First-principles data

Within PET-OMAD-S (machine-learned potential), LaRh2Si2N (space group I4/mmm) (+4.5% biaxial strain in the (100) plane, other dimensions held) is found to have a ΔE vs. the undeformed cell of 71.82 meV atom⁻¹ and a half-trace of the in-plane stress tensor (compression negative) of 15.05 GPa.